Simulation summary

Crystal & Symmetry & Case & Functional & Remark & Result \\
\hline
(100)-oriented Co₂Ti₂Y surface & I4/mmm, #139 & 16.4 Å thick & r²SCAN & - & density of states within about 0.2 eV of the Fermi level 0.885 states/eV per atom \\
LaBi2Sb2 & Cmcm & (001) surface, 9.5 Å film & GGA-PBEsol & - & mean distance to the nearest neighbour 3.027 Å; distance between the film's outermost nuclei 9.105 Å; shortest distance between two atoms 2.940 Å \\
In₂Se₅ & P1, #1 & - & HSE06+D3(BJ) & - & calculated widest gap near the Fermi level 1.921 eV; calculated gap between filled and empty levels 1.921 eV \\
(100)-oriented dittmarite-type KH₂NiPO₅ surface & - & 11.0 Å thick & DFT-LDA & doubtful: it includes the strain energy of another functional's geometry & surface energy 0.58 J/m2 \\
SnSr₂O₄ & Cmce, #64 & Sn-site Cd, site fraction 1/4 & vdW-DF-C09 & - & substitution energy 4.79 eV \\
Sr2Au4InSn3 & C222 & Pt substituting for Au (site 2 of 3), 1 in 12 & HSE & - & density of states within about 0.4 eV of the Fermi level 0.364 states/eV per atom \\
Sr2Cu6As5 & I4/mmm & neutral Sr interstitial, 26-atom cell & DFT-LDA & - & density of states within about 0.4 eV of the Fermi level 0.256 states/eV per atom \\
ScRh6Ga5 & C2/m & neutral Rh vacancy (next to 7 Ga, 6 Rh and 1 Sc), 36-atom cell & r²SCAN & - & density of states within about 0.4 eV of the Fermi level 0.306 states/eV per atom \\
(100)-oriented Rh₃W surface & Pmmn, #59 & 8.6 Å thick & SevenNet-l3i5 (machine-learned potential) & - & surface energy 1.79 J/m2 \\
(110)-oriented B₄CO₄ surface & I4̄, #82 & 8.1 Å thick & HSE & - & electron affinity 2.29 eV \\
Cs2AgPbCl6 & I4/m & neutral Pb vacancy, 40-atom cell & DFT-LDA & doubtful: the average over energy may be far from the value at the Fermi level itself, and can even change the other way & density of states within about 0.4 eV of the Fermi level 0.185 states/eV per atom \\
(010)-oriented MoCS surface & Cmc2₁, #36 & 15.1 Å thick & GGA-PBEsol & - & density of states within about 0.2 eV of the Fermi level 0.486 states/eV per atom \\